First-principles data

## SrCaTiSnO6 (Pmmm, No. 47), at p = 2.5 GPa
GLLB-SC results
remark: doubtful
average electron effective mass: 2.26 m0

## MgZnSSe (P3m1), +2.4% biaxial strain in the (0001) plane
DFT (PBE) results
average electron effective mass: 0.15 m0

## β-Ge3N4, (0001) plane strained biaxially by +2%
DFT (PBE) results
average electron effective mass: 0.23 m0

## 4H-SiC, (0001) plane strained biaxially by +3%
PBE+D3 results
average electron effective mass: 0.33 m0
expt.: unstrained SiC (4H, P63mc): electron mass = 0.36 m_e (conductivity)

## nitratine (NaNO3) (R-3c), -0.75% biaxial strain in the (11-20) plane
DFT (LDA) results
average electron effective mass: 2.45 m0

## Mg3CdO4 (Pm-3m, No. 221)
BLYP results
average electron effective mass: 0.24 m0

## YAgSTe (Pmm2, No. 25), +2% biaxial (001) strain at constant perpendicular cell length
DFT (PBEsol) results
remark: doubtful: the gap is so narrow that the bands may be inverted
average electron effective mass: 0.42 m0

## SrScCuS3 (Cmcm), on the lattice of SrLuCuS3
AM05 results
average electron effective mass: 0.74 m0

## Ba2ZrSnO6 (P4/mmm, No. 123), [100] axis strained uniaxially by -0.5%
rSCAN results
average electron effective mass: 0.33 m0

## B2NP (Pmm2, No. 25)
PBE+D3(BJ) results
average electron effective mass: 0.56 m0

## cubic perovskite CsCdF3 (Pm-3m, No. 221)
DFT (r2SCAN) results
average electron effective mass: 0.42 m0

## BAlN2 (P-4m2), -1% biaxial strain in the (001) plane
DFT (r2SCAN) results
average electron effective mass: 0.42 m0

## Zn2GeSiN4 (Pc), -1.5% uniaxial strain along [001], other dimensions held
DFT (PBE) results
average electron effective mass: 0.26 m0

## Mo4Se7Te (Pm, No. 6), (001) plane strained biaxially by +3%
PBE+D3(BJ) results
average electron effective mass: 0.70 m0

## SnO2 (Fd-3m, No. 227)
WC results
average electron effective mass: 0.24 m0
expt.: SnO2 (rutile, P42/mnm): electron mass = 0.24 m_e

## Zr4GeO10 (R-3m, No. 166)
DFT (PBEsol) results
average electron effective mass: 3.30 m0